As measured, ZnO (F-43m) has a band gap of 3.27 eV (zinc blende).
Q: What does GW (G₀W₀@LDA) give for B3 zinc monoxide?
A: The calculated bandgap energy is 2.16 eV.

Q: What does HSE06 give for GaN6Sc4Y (Cm) (in the unit cell of YSc4InN6)?
A: The calculated bandgap energy is 1.59 eV.